r2SCAN+rVV10 predicts that a ZnPdF6(01-12)/MgPdF6(01-12) stack has a work per unit area to separate the interface into two free surfaces of 1.11 J m⁻², a shortest distance across the interface of 1.99 Å and an interfacial dipole of -0.0108 eV. r2SCAN+rVV10 gives a KCl(100)/CdZnTe2(100) [zincblende (110)] stack, lattice match 2 a work per unit area to separate the interface into two free surfaces of 0.230 J m⁻², a shortest distance across the interface of 2.77 Å and an interfacial dipole of -1.28 eV. r2SCAN+rVV10 predicts that a MgAl2C2(10-11)/CdTe(100) stack has a work per unit area to separate the interface into two free surfaces of 0.795 J m⁻², a shortest distance across the interface of 2.31 Å and an interfacial dipole of -0.982 eV. r2SCAN+rVV10 predicts that P6/mmm YSi2(10-10) on F-43m ZnS(110) (remark: this method failed a lab check: work of separation) has a work per unit area to separate the interface into two free surfaces of 0.577 J m⁻². r2SCAN+rVV10 gives a NaF(100)/Li2Te(110) stack, lattice match 4 a work per unit area to separate the interface into two free surfaces of 0.320 J m⁻², a shortest distance across the interface of 1.96 Å and an interfacial dipole of -2.19 eV. r2SCAN+rVV10 predicts that a WN(10-12)/Cu(100) stack has a work per unit area to separate the interface into two free surfaces of 4.11 J m⁻², a shortest distance across the interface of 2.50 Å and a contact potential of -0.183 eV. r2SCAN+rVV10 predicts that a ZnO(10-10)/Si2N2O(110) stack has a work per unit area to separate the interface into two free surfaces of 2.00 J m⁻², a shortest distance across the interface of 1.65 Å and an interfacial dipole of -0.331 eV. r2SCAN+rVV10 predicts that a ScS(100)/TiN(100) stack has a work per unit area to separate the interface into two free surfaces of 1.03 J m⁻², a shortest distance across the interface of 2.22 Å and a contact potential of -0.125 eV. r2SCAN+rVV10 gives V(110) on CaF2(110) (fluorite structure) (remark: this method failed a lab check: a work of adhesion's change between two substrates) a reversible work per unit area to separate the interface into two free surfaces of 0.760 J m⁻², a W_adh (upper limit 2 × metal surface energy) of 0.756 J m⁻² and a wetting angle θ of 138 degrees. r2SCAN+rVV10 predicts that a Pt(100)/Ni3C(10-14) stack, lattice match 4 has a work per unit area to separate the interface into two free surfaces of 4.28 J m⁻², a shortest distance across the interface of 2.33 Å and a contact potential of 1.47 eV. r2SCAN+rVV10 gives a Ta(110)/ScPt3(100) stack, lattice match 2 a work per unit area to separate the interface into two free surfaces of 6.05 J m⁻², a shortest distance across the interface of 2.60 Å and a contact potential of -0.383 eV. r2SCAN+rVV10 predicts that a TiAl3(101)/SnO2(101) stack (remark: this method failed a lab check: work of separation) has a work per unit area to separate the interface into two free surfaces of 3.99 J m⁻². r2SCAN+rVV10 predicts that a KTaO3(110)/AgAlO2(10-10) stack has a work per unit area to separate the interface into two free surfaces of 0.684 J m⁻², a shortest distance across the interface of 1.98 Å and an interfacial dipole of -1.19 eV. r2SCAN+rVV10 predicts that Fm-3m Al(100) on Pnma CaSnO3(010) (remark: this method failed a lab check: work of separation) has a work per unit area to separate the interface into two free surfaces of 2.33 J m⁻². r2SCAN+rVV10 predicts that a Fe4N(110)/CdZnTe2(100) [zincblende (110)] stack (remark: this method failed a lab check: work of separation) has a work per unit area to separate the interface into two free surfaces of 1.91 J m⁻². r2SCAN+rVV10 gives an InSb(100)/LiI(100) stack a work per unit area to separate the interface into two free surfaces of 0.215 J m⁻², a shortest distance across the interface of 3.04 Å and an interfacial dipole of 0.513 eV. r2SCAN+rVV10 gives a monoclinic BiVO4(11-1)/AgTcO4(101) stack, lattice match 2 a work per unit area to separate the interface into two free surfaces of 0.984 J m⁻², a shortest distance across the interface of 2.44 Å and an interfacial dipole of -0.364 eV. r2SCAN+rVV10 predicts that Fm-3m LiCl(100) on P212121 BaSiO3(001) has a work per unit area to separate the interface into two free surfaces of 0.618 J m⁻², a shortest distance across the interface of 1.83 Å and an interfacial dipole of 0.992 eV. r2SCAN+rVV10 predicts that an InN(11-20)/BiInO3(110) stack has a work per unit area to separate the interface into two free surfaces of 1.27 J m⁻², a shortest distance across the interface of 2.09 Å and an interfacial dipole of -0.0412 eV. r2SCAN+rVV10 gives a K2SiF6(111)/In6WO12(0001) stack a work per unit area to separate the interface into two free surfaces of 0.305 J m⁻², a shortest distance across the interface of 2.71 Å and an interfacial dipole of -0.807 eV. r2SCAN+rVV10 predicts that a Mg(10-11)/Nb5Ge3(110) stack has a work per unit area to separate the interface into two free surfaces of 2.24 J m⁻², a shortest distance across the interface of 2.70 Å and a contact potential of -0.0263 eV. r2SCAN+rVV10 gives a SrTe(100)/PbTe(100) stack, lattice match 2 a work per unit area to separate the interface into two free surfaces of 0.379 J m⁻², a shortest distance across the interface of 3.30 Å and an interfacial dipole of -0.347 eV. r2SCAN+rVV10 predicts that a La2Hf2O7(110)/cubic PbTiO3(110) stack has a work per unit area to separate the interface into two free surfaces of 0.975 J m⁻², a shortest distance across the interface of 2.08 Å and an interfacial dipole of 0.411 eV. r2SCAN+rVV10 gives a PtS2(0001)/cubic HfO2(111) stack, lattice match 2 a work per unit area to separate the interface into two free surfaces of 0.331 J m⁻², a shortest distance across the interface of 2.97 Å and an interfacial dipole of 0.106 eV. r2SCAN+rVV10 predicts that a Cu(111)/PtCoO2(0001) stack has a work per unit area to separate the interface into two free surfaces of 5.00 J m⁻², a shortest distance across the interface of 2.40 Å and a contact potential of -0.275 eV. r2SCAN+rVV10 gives a BaF2(110)/RbErS2(10-14) stack a work per unit area to separate the interface into two free surfaces of 0.703 J m⁻², a shortest distance across the interface of 2.31 Å and an interfacial dipole of -2.14 eV. r2SCAN+rVV10 gives a SrNbO3(010)/InBi(001) stack a work per unit area to separate the interface into two free surfaces of 1.03 J m⁻², a shortest distance across the interface of 3.11 Å and a contact potential of -1.91 eV. r2SCAN+rVV10 gives a RbF(100)/BaHfN2(001) stack, lattice match 2 a work per unit area to separate the interface into two free surfaces of 0.547 J m⁻², a shortest distance across the interface of 2.65 Å and an interfacial dipole of -0.854 eV. r2SCAN+rVV10 predicts that a trigonal SiO2(10-10)/FeSe2(010) stack has a work per unit area to separate the interface into two free surfaces of 1.76 J m⁻², a shortest distance across the interface of 1.95 Å and an interfacial dipole of 2.30 eV. r2SCAN+rVV10 predicts that a BaSnO3(100)/cubic CsPbBr3(100) stack has a work per unit area to separate the interface into two free surfaces of 1.29 J m⁻², a shortest distance across the interface of 2.66 Å and an interfacial dipole of -1.01 eV. r2SCAN+rVV10 gives Ni(001) on GeO2(110) (rutile structure) (remark: this method failed a lab check: a work of adhesion's change between two substrates) a reversible work per unit area to separate the interface into two free surfaces of 1.89 J m⁻², a W_adh (upper limit 2 × metal surface energy) of 1.89 J m⁻² and a wetting angle θ of 111 degrees. r2SCAN+rVV10 gives the Mo(110)/Ta-terminated Ta2N(10−11) interface a reversible work per unit area to separate the interface into two free surfaces of 4.85 J m⁻², a W_adh (upper limit 2 × metal surface energy) of 4.85 J m⁻², a wetting angle θ of 64.0 degrees and an interface spacing of 1.86 Å.